Crystal	Symmetry	System	Theory	Remark	Result
NiCu₂Zn	P4/mmm	under -1.6% of biaxial strain in the (001) plane	DFT (PBEsol)	-	mean density of states in a window of roughly ±0.4 eV centred on E_F 0.296 states/eV per atom
hexagonal close-packed Pd	-	-	AM05	doubtful	mean density of states in a window of roughly ±0.4 eV centred on E_F 1.691 states/eV per atom
CSi₇	P3m1	-	WC	-	formation energy 0.23 eV atom⁻¹
CoAl₆	Immm	-	MEAM (force field)	-	isotropic shear modulus μ (Hill approximation) 39.82 GPa; Young's modulus E in the Hill approximation 105.3 GPa; polycrystalline Poisson's ratio ν (Hill average) 0.322; longitudinal wave velocity of the polycrystalline aggregate 6.609 km/s; aggregate shear-wave velocity V_S 3.385 km/s; Θ_D (elastic) 457.0 K
In₄AlP₃As₂ (112̄0) surface	R3m	8.3 Å film	r²SCAN+rVV10	-	electron affinity (EA) 3.93 eV
orthorhombic FeB₄ (010) surface	-	10.5 Å film	DFT (LDA)	doubtful	vacuum work function 6.06 eV
SrZn₂N₂ (110) surface	P2/m	10.2 Å film	DFT (PBEsol)	-	E_surf 0.16 J m⁻²
Al	-	(0001) film, about 12 Å thick, with Cu for the outermost Al	WC	doubtful	mean density of states in a window of roughly ±0.2 eV centred on E_F 0.331 states/eV per atom
YOI	P4/nmm	sheet, 3 layers	DFT (PBEsol)	-	electron affinity (EA) 2.90 eV
CuAlCr₄S₈	I4̄m2	Cu_S (q = 0) center (next to 1 Al and 3 Cr), 28-atom cell	DFT (PBEsol)	doubtful: the moment doesn't fit the electron count, so bands are partly filled on this k-mesh	cell spin magnetic moment 23.44 μB; largest local spin magnetic moment μ_spin 2.890 μB
HgZnS₂	P6₃mc	Br_S center (next to 1 Hg and 3 Zn), 1 in 16	PET-OMAD-S (machine-learned potential)	-	energy of substitution 0.19 eV
CdHg4S5	Imm2	(100) surface, 4.2 Å film	DFT (PBEsol)	-	electron affinity (EA) 4.23 eV
L12 TiPd₃	Pm3̄m	-	DFT (PBE)	-	Fermi velocity averaged over the Fermi surface 2.541 10⁵ m/s
Mn₂CoNi (110) surface	P4/mmm	4.0 Å film	DFT (PBEsol)	-	largest local spin magnetic moment μ_spin 3.223 μB
WMoN₂	P6₃/mmc	Mo_W (q = 0) center, 32-atom cell	optB88-vdW	-	mean density of states in a window of roughly ±0.4 eV centred on E_F 0.402 states/eV per atom
BaSrTi₂O₆	R3m	-	rigid-ion Morse (force field)	doubtful	V/N 12.5 Å³ per atom